DFT results

r2SCAN meta-GGA run on Li3NbO4 (space group P63mc) finished: formation energy from the elements = -2.6 eV atom⁻¹
r2SCAN meta-GGA run on NaBa11Nd6Zn36 (space group Imm2) finished: theoretical density = 5.83 g/cm³, formation energy ΔEcp relative to the most competing phases = 20 meV atom⁻¹, density of states at the Fermi level = 0.68 per eV per atom